CoRuAl2 (P4/mmm) by r2SCAN meta-GGA → N(E) within ~0.2 eV of E_F 0.461 states/eV per atom
cubic Ru (ruthenium) (Fm-3m, cubic) by DFT (PBE) → N(E) within ~0.2 eV of E_F 1.115 states/eV per atom, average electron speed at the Fermi level 6.658 10⁵ m/s, G_Hill 183.2 GPa, E_VRH 457.8 GPa, elastic constant C11 468.0 GPa, elastic constant C12 222.3 GPa; vs experimental value: Ru (P63/mmc): shear modulus 172 GPa, Young's modulus 413.7 GPa (annealed)
PbSiBi2 (R3m) by PBE+D3 → N(E) within ~0.2 eV of E_F 0.416 states/eV per atom
rhombohedral NiRuGe4 (R-3m, rhombohedral), +1% uniaxial strain along [11-20] by r2SCAN meta-GGA → N(E) within ~0.2 eV of E_F 0.431 states/eV per atom